First-principles data

Q: What does HSE06 give for the (112̄0) surface of magnesium indium vanadium chloride (MgInVCl₆) (P312) (d_slab = 12.6 Å)?
A: The largest spin moment on one atom is 1.841 μB.